Calculated properties

| compound | functional | remark | DC dielectric constant |
|---|---|---|---|
| amorphous Si–B–Al–O–N (15.7 at.% Si, 15.3 at.% B, 8.2 at.% Al, 49.3 at.% O and 11.6 at.% N) | r2SCAN | a learned potential made the glass | 4.947 |
| amorphous Si–Al–O–N (24.3 at.% Si, 16.2 at.% Al, 32.7 at.% O and 26.8 at.% N) | r2SCAN | a learned potential made the glass | 8.011 |
| amorphous Ti62Hf38 oxide | r2SCAN | a learned potential made the glass | 23.337 |
| amorphous Zr₂₃Si₁₀.₃O₆₆.₇ | r2SCAN | a learned potential made the glass | 15.756 |